{"compound": "Si0.5Ge0.5(100)-(2×1):Cl with one Cl per dimer atom", "system": "surface Si atom (bonded to 2 Si and Ge, and to Cl of the adsorbate; 3.4 Å below the adsorbate-free surface's top heavy atom) beside reacted Cl2 (split into 2 × Cl (on Si)), surface concentration Γ = 0.82 nm⁻²", "method": "r²SCAN+rVV10", "remark": "one random arrangement of the alloy; other products may be lower", "shortest bond length Si-Si [Å]": 2.33, "longest bond length Si-Si [Å]": 2.42, "bond length Si-Ge [Å]": 2.41, "bond length Si-Cl (to the adsorbate) [Å]": 2.11}